Computed values

With r²SCAN+rVV10, we obtain for wurtzite AlN with 8.33% Mg and 8.33% Si on the cation sublattice ((0001) film, εxx = εyy = -2%, single SQS cell (Al40Mg4Si4N48)) (remark: not checked against measurements) a longitudinal sound velocity v33^D of 11.41 km/s.

With r2SCAN meta-GGA, we obtain for B4 GaN with 2.08% cation deficiency and 2.08% nitrogen deficiency in the form of charge-compensating vacancies (variable-cell relaxation to zero stress, Ga47N47 supercell) (remark: not checked against measurements) a longitudinal sound velocity v33^D of 7.84 km/s.